[r²SCAN+rVV10] Na2RuIrO6 [P21/c]: formation energy = -1.29 eV per atom